{"compound": "In₂Mg₂S₂Se₃", "space_group": "P3̄m1", "method": "rVV10", "stiffness matrix element C13 [GPa]": 17.41, "stiffness matrix element C33 [GPa]": 62.51, "stiffness matrix element C44 [GPa]": 10.24, "ν_VRH": 0.307}
{"compound": "N₂RbV", "space_group": "I4̄2d", "method": "HLE16", "remark": "doubtful", "average electronic part of the relative permittivity": 15.06, "orientationally averaged refractive index in the long-wavelength limit": 3.881}
{"compound": "S₂Si", "space_group": "Pna2₁", "method": "DFT-HSE06", "lowest ω_opt(Γ) (< 0 if imaginary) [1/cm]": 91.25}
{"compound": "Ca4Si2Se7S", "space_group": "Pm", "system": "-0.8% biaxial strain in the (100) plane", "method": "DFT-PBEsol", "strain-induced change in total energy [meV atom⁻¹]": 0.648, "average in-plane stress (σ_xx + σ_yy)/2 (tensile > 0) [GPa]": -0.535}
{"compound": "Pt₃Ta₄", "space_group": "P6/mmm", "method": "MS-PBEl", "volume [A^3/atom]": 16}
{"compound": "L21 Co₂MnTi", "method": "DFT-PBEsol", "DOS within ~0.2 eV of E_F [states/eV per atom]": 0.526, "average v_F [10⁵ m/s]": 2.839, "spin polarization P close to the Fermi level [%]": 53.52, "largest on-site spin moment [Bohr magnetons]": 2.990}
{"compound": "AgBO₄Zn₂", "space_group": "I4̄2m", "method": "DFT-PBEsol", "remark": "without LO-TO splitting", "maximum zone-center phonon frequency (no LO-TO splitting) [1/cm]": 872}
{"compound": "Au₆CdPd", "space_group": "I4/mmm", "system": "under 6 GPa", "method": "DFT-HSE06", "remark": "without LO-TO splitting", "maximum zone-center phonon frequency (no LO-TO splitting) [1/cm]": 170}
{"compound": "In2TeS4", "space_group": "C2/m", "method": "HSE06+D3", "mean distance d_avg of the 4 nearest atoms from the In site [Å]": 2.489}
{"compound": "CoNZn₃", "space_group": "P4/mmm", "system": "ε_[001] = -2%, uniaxial", "method": "DFT-PBEsol", "lowest ω_opt(Γ) (< 0 if imaginary) [1/cm]": -177.9}
{"compound": "MoPt5", "space_group": "Cmmm", "system": "on the lattice of FePt5", "method": "PET-OMat-S (machine-learned potential)", "lowest ω_opt(Γ) (< 0 if imaginary) [1/cm]": 97.36}
{"compound": "ordered Ga₀.₅In₀.₅F₂", "space_group": "C2/c", "method": "HSE03+SOC", "calculated min. direct gap [eV]": 3.032}